DFT results

| Formula | Case | Theory | Remark | Result |
|---|---|---|---|---|
| Ge wet-etch step modeled by Ge-Ge cleavage of the GeH$_2$(GeH$_3$)-GeH$_3$ cluster with H$_3$PO$_4$ in water | direct mechanism with no adduct intermediate, 3 additional explicit waters, etchant concentration 1 mol/L | ωB97M-V/C-PCM//B3LYP-D4 | this method missed its lab check | Gibbs energy of the reactant complex relative to the separated reactants (25 °C) 41.5 kJ/mol; Gibbs energy of the first transition state relative to the separated reactants (Ge-O forms, Ge-Ge breaks and H transfer, 25 °C) 182.2 kJ/mol; Gibbs energy of the intermediate relative to the separated reactants (with the bond broken and a new group on the center, 25 °C) 168.0 kJ/mol; Gibbs energy of the product complex relative to the separated reactants (25 °C) 36.4 kJ/mol |
| breaking of the Si-O bond in a cluster model of SiO$_2$, Si(OSiH$_3$)$_2$F-OSiH$_3$, on reaction with HF in the aqueous phase | with 3 extra explicit water molecules and 1 M etchant, via an associative route | PBE0-D3(BJ)/SMD//B3LYP-D4 | this method missed its lab check | Gibbs energy of the reactant complex relative to the separated reactants (25 °C) 32.3 kJ/mol; Gibbs energy of the first transition state relative to the separated reactants (Si-F forms and H transfer, 25 °C) 43.6 kJ/mol; Gibbs energy of the intermediate relative to the separated reactants (adduct, 25 °C) 35.4 kJ/mol; Gibbs energy of the second transition state relative to the separated reactants (Si-O breaks and H transfer, 25 °C) 51.1 kJ/mol; Gibbs energy of the product complex relative to the separated reactants (25 °C) 31.1 kJ/mol |
| the aqueous oxidation of the Si-Si bond of SiH(SiH3)2-SiH3 (a cluster model of silicon) by H2O2 with F⁻ | 3 further explicit waters, etchant at 1 mol/L, its parts already together, multistep oxidation | LC-ωPBE-D3(BJ)/SMD//B3LYP-D4 | this method missed its lab check | Gibbs energy of the reactant complex relative to the separated reactants (25 °C) 21.6 kJ/mol; Gibbs energy of the intermediate relative to the separated reactants (with the bond whole, 25 °C) 79.8 kJ/mol; Gibbs energy of the second transition state relative to the separated reactants (Si-O forms, Si-Si breaks, O-O breaks and H transfer, 25 °C) 134.9 kJ/mol; Gibbs energy of the product complex relative to the separated reactants (25 °C) -446.7 kJ/mol |
| the aqueous cleavage of the In-P bond of InCl2(H2O)-PH2 (a cluster model of InP) by water | 3 further explicit waters, in pure water, hydrolysis | LC-ωPBE-D3(BJ)/SMD//B3LYP-D4 | this method missed its lab check; includes the metal's uptake of water; the metal may hold too few waters | Gibbs energy of the reactant complex relative to the separated reactants (25 °C) 3.5 kJ/mol; Gibbs energy of the first transition state relative to the separated reactants (H transfer, 25 °C) 65.6 kJ/mol; Gibbs energy of the intermediate relative to the separated reactants (with the bond whole and no new group other than water on the metal, 25 °C) 19.4 kJ/mol; Gibbs energy of the second transition state relative to the separated reactants (In-P breaks, 25 °C) 35.4 kJ/mol; Gibbs energy of the product complex relative to the separated reactants (25 °C) 28.7 kJ/mol |
| hydrolysis of Si(OH)$_2$F–OSi(OH)$_3$ (a cluster mimicking SiO$_2$) at the Si–O bond promoted by NH$_3$(aq) | with 3 extra explicit water molecules and 1 M etchant, via an associative route | ωB97M-V/C-PCM//B3LYP-D4 | this method missed its lab check | Gibbs energy of the reactant complex relative to the separated reactants (25 °C) -3.6 kJ/mol; Gibbs energy of the first transition state relative to the separated reactants (Si-O forms, 25 °C) 42.3 kJ/mol; Gibbs energy of the first intermediate relative to the separated reactants (adduct, 25 °C) 41.0 kJ/mol; Gibbs energy of the second transition state relative to the separated reactants (2 H transfers, 25 °C) 39.0 kJ/mol; Gibbs energy of the second intermediate relative to the separated reactants (adduct, 25 °C) 1.9 kJ/mol; Gibbs energy of the third transition state relative to the separated reactants (Si-O breaks, 25 °C) 43.0 kJ/mol |
| F⁻-induced Si–O bond scission in the SiO$_2$ model cluster Si(OH)$_3$-OSi(OH)$_3$ in water | with 2 extra explicit water molecules and 1 M etchant, via an associative route | r2SCAN-D4/SMD//B3LYP-D4 | this method missed its lab check | Gibbs energy of the reactant complex relative to the separated reactants (25 °C) -32.4 kJ/mol; Gibbs energy of the first transition state relative to the separated reactants (Si-F forms, 25 °C) 7.4 kJ/mol; Gibbs energy of the intermediate relative to the separated reactants (adduct, 25 °C) -10.1 kJ/mol; Gibbs energy of the second transition state relative to the separated reactants (Si-O breaks, 25 °C) 28.0 kJ/mol; Gibbs energy of the product complex relative to the separated reactants (25 °C) -2.2 kJ/mol |
| cleavage of the Si–N bond of the silicon nitride cluster model Si(OH)$_2$F-NHSiH$_3$ by H$_3$PO$_4$ in aqueous solution | with 3 extra explicit water molecules and 1 M etchant, via an associative route | ωB97M-V/C-PCM//B3LYP-D4 | this method missed its lab check | Gibbs energy of the reactant complex relative to the separated reactants (25 °C) 16.3 kJ/mol; Gibbs energy of the first transition state relative to the separated reactants (Si-O forms, 25 °C) 30.8 kJ/mol; Gibbs energy of the first intermediate relative to the separated reactants (adduct, 25 °C) 13.4 kJ/mol; Gibbs energy of the second transition state relative to the separated reactants (H transfer, 25 °C) 34.2 kJ/mol; Gibbs energy of the second intermediate relative to the separated reactants (adduct, 25 °C) -1.6 kJ/mol; Gibbs energy of the third transition state relative to the separated reactants (Si-N breaks, 25 °C) 19.2 kJ/mol |
| aqueous-phase reaction of OH⁻ with Si(OH)$_3$-SiH$_2$OH (Si cluster model) that breaks the Si-Si bond | with 3 extra explicit water molecules and 1 M etchant, via an associative route | PBE0-D3(BJ)/SMD//B3LYP-D4 | this method missed its lab check | Gibbs energy of the reactant complex relative to the separated reactants (25 °C) -21.1 kJ/mol; Gibbs energy of the first transition state relative to the separated reactants (Si-O forms, 25 °C) 31.9 kJ/mol; Gibbs energy of the first intermediate relative to the separated reactants (adduct, 25 °C) 9.4 kJ/mol; Gibbs energy of the second transition state relative to the separated reactants (Si-Si breaks, 25 °C) 32.1 kJ/mol; Gibbs energy of the second intermediate relative to the separated reactants (with the bond broken and a new group on the center, 25 °C) -8.6 kJ/mol; Gibbs energy of the third transition state relative to the separated reactants (H transfer, 25 °C) -12.8 kJ/mol |